First-principles data

At the DFT-r2SCAN level, Ba2Mn2Bi2O (P63/mmc) shows a maximum local magnetic moment of 3.68 μ_B, a volume magnetization μ0M of 0.00 T and an energy of the lowest non-ferromagnetic order relative to the ferromagnetic state of -91 meV per magnetic atom.
At the DFT-r2SCAN level, tetragonal Ga2GeTe (#122) shows a theoretical density of 5.31 g cm⁻³, an energy relative to competing phases of -21 meV atom⁻¹ and an atomisation energy per atom of 3.20 eV per atom.
According to DFT-r2SCAN, tetragonal UTcIr2 intermetallic (#123) has an average energy of a set of vacancies of 2.42 eV.
At the DFT-r2SCAN level, Sc16AlGe15O56 (R-3m) shows a theoretical density of 5.12 g cm⁻³, an energy relative to competing phases of 16 meV atom⁻¹, an atomisation energy per atom of 6.03 eV per atom and a DOS at EF of 0.21 per eV per atom.
According to DFT-PBEsol, tetragonal yttrium palladium silicide YPd2Si2 (#139) has a bulk modulus of 145 GPa.
At the BEEF-vdW, on RPBE's structures level, the (0 1 0) surface plane of orthorhombic GdPtAl2 intermetallic (#63) shows a BEEF-vdW oxygen adsorption energy E_ads of -2.78 eV.
At the DFT-HSE06 level, orthorhombic MgSeO3 (magnesium selenite) (#62) shows a theoretical bandgap energy of 5.60 eV.
At the G0W0@r²SCAN (with r²SCAN's spin-orbit coupling added) level, AgZn2GaSe4 (I-42m) shows a theoretical G0W0+SOC direct band gap of 1.91 eV and a theoretical G₀W₀+SOC gap difference Eg(direct) − Eg(fundamental) of 0.00 eV.
At the GW (G0W0@r²SCAN) level, tetragonal Ca3BN3 (#123) shows a theoretical bandgap energy of 1.72 eV.
According to DFT-r2SCAN, trigonal Co2Ni2Cu intermetallic (#164) has an E_form of 0.01 eV per atom.
According to r²SCAN+rVV10, an orthorhombic zirconium tin oxide ZrSnO3(1 0 0) slab (#38) has a surface formation energy of 0.97 J m⁻².
According to DFT-r2SCAN, monoclinic Ba8Bi16O47S (#8) has a total magnetic moment per atom of 0.00 μB per atom.
At the HSEsol level, triclinic Mg7HgCd8Te8Se8 (#1) shows a bandgap calculated with spin–orbit coupling (SOC) of 1.21 eV, a theoretical density of 5.04 g cm⁻³ and an energy relative to competing phases of 72 meV atom⁻¹.
According to DFT-r2SCAN, orthorhombic barium samarium oxide BaSm2O4 (#62) has a hydrogenic donor binding energy of 36.01 meV, a hydrogenic donor radius of 9.4 Å and an ε_static (point-charge screening) of 20.8.
At the HSE06, as a correction to r²SCAN level, the (010) surface of wolframite InTaO4 (P2/c) shows an EA (HSE06) of 2.61 eV and a HSE06 ionization potential of 7.95 eV.
At the r²SCAN+U ΔSCF, scaled to measurement level, monoclinic La3Si2O7Cl3 (#4) shows an estimated position of the lowest-energy 4f–5d absorption of trivalent cerium of 3.94 eV.
At the DFT-r2SCAN level, the (1 1 2) surface plane of orthorhombic ZrNiIr intermetallic (#74) (non-spin-polarized) shows a surface formation energy of 2.24 J m⁻².
According to DFT-r2SCAN, orthorhombic cesium iron iridium fluoride Cs12FeIr3F28 (#71) (remark: the magnetic order is undecided) has a maximum local magnetic moment of 3.99 μ_B, a volume magnetization μ0M of 0.01 T, a magnitude of the spin polarization at the Fermi level of 100 % and an energy of the lowest non-ferromagnetic order relative to the ferromagnetic state of -3 meV per magnetic atom.
At the DFT-r2SCAN level, the (110) surface of HfZrRu2 (Fm-3m) shows a work function Φ of 4.27 eV.
At the r²SCANh level, triclinic Ag16GaAl15Se8S24 (#1) shows a theoretical bandgap energy of 2.91 eV.
According to DFT-r2SCAN, a neutral silver monovacancy in orthorhombic sodium silver antimonide Na2AgSb (#63) (Ag-rich limit) has a formation enthalpy of 1.12 eV.
At the DFT-r2SCAN level, trigonal barium bismuth vanadium oxide Ba8Bi15VO48 (#149) shows a volume of 17.3 Å³/atom.
According to DFT-r2SCAN, a tetragonal barium bismuth oxide Ba5Bi3O(1 0 0) slab (#140) (remark: on (100), C next to Ba, H to Bi) has a dissociative chemisorption energy of CH4 with fragments on neighbouring sites at the r²SCAN level of 0.91 eV.
According to DFT-r2SCAN, a tetragonal holmium magnesium germanide Ho2MgGe2(3 0 1) slab (#127) has a work function Φ of 3.66 eV.
At the the study of doping limits (r²SCAN+rVV10, against HSE06's band edges) level, wurtzite-derived Zn3WN4 shows an n-type pinning energy below the CBM of 0.46 eV, a p-type doping limit above the VBM of 0.86 eV and a larger of the n-type and p-type doping limits of 0.86 eV.
According to DFT-HSE06, monoclinic yttrium copper telluride YCu2Te3 (#12) has a total magnetic moment per atom of 0.00 μB per atom.
According to DFT-HSE06, BaLa2ZnO5 (I4/mcm) has a low-frequency dielectric constant of 33.7. In the lab, it shows a static permittivity of 20.3 (ceramic, at microwave frequency).
According to r²SCAN+rVV10, tetragonal La2GeSe (#123) has a theoretical bandgap energy of 0.00 eV.
At the DFT-r2SCAN level, a neutral copper monovacancy in cubic copper aluminum sulfide Cu3AlS4 (#215) shows a vacancy-induced change in total magnetic moment of 0.00 μ_B.
At the DFT-r2SCAN level, Sc4MgPt5 (P4/mmm) shows a total magnetic moment per atom of 0.00 μB per atom.
At the r²SCAN+rVV10 level, trigonal manganese zirconium selenide Mn2ZrSe6 (#164) shows an elongation of the Wulff shape of 1, an equilibrium crystal shape (ECS) flatness of 3.45, a largest {hkl} Wulff area fraction of 51 %, a surface energy weighted by Wulff facet area fractions of 0.37 J m⁻², a 5 nm particle formation energy of -0.876 eV per atom and a Wadell sphericity of the Wulff polyhedron of 0.73.
According to DFT-r2SCAN, rhombohedral ScTiNi2Sn2 intermetallic (#160) has a G-modulus of 57 GPa and a Young's modulus of 147 GPa.